- Ni_Ru substitutional defect at the Σ7 (321)[-111] symmetric tilt GB in RuAl (CsCl type), substituting for Ru 2.1 Å from the boundary plane, one solute atom per 1.00 nm²: r2SCAN meta-GGA (remark: not checked against measurements) energy change on moving the solute from a substitutional site in bulk RuAl to the segregation site -0.14 eV
- Mg_Ru substitutional defect at the coincidence interface between RuAl(110) and O-terminated SiO<sub>2</sub>(0001) (α-quartz), one solute atom per 1.26 nm², matched at 10:6 surface cells, rotated by 0°, SiO2 strained by 1.1% and -1%: r2SCAN meta-GGA (remark: not checked against measurements; an idealized interface, with no sites tried inside the SiO2; the partner has distorted; may not be fully relaxed; the host has moments that may be an artifact; the interface was relaxed in a higher electronic state) lowest segregation energy, referenced to a substitutional site in bulk RuAl (negative values favour segregation) -3.18 eV